Computed values

DFT-HSE06 run on CoSi2(001)/Si0.5Ge0.5(001) interface with La substituted for Co, 1.62×10¹⁴ per cm² (remark: another sort of site lies lower; a lone dopant may differ; an idealized interface; the same calculation in r2SCAN failed its lab check) finished: n-SBH shift relative to the undoped interface = -0.12 eV